Simulation summary

crystal, symmetry, method, shear modulus [GPa], Young's modulus [GPa], Poisson ratio, density [g/cm³], hydrostatic bulk modulus [GPa], universal anisotropy index
Rh2BiSb, No. 14, DFT-r2SCAN, 47.4, 127, 0.34, 11.1, 132, 0.65
La3Rh7Zn2, No. 166, DFT-r2SCAN, 45.3, 123, 0.36, 9.79, 146, 0.90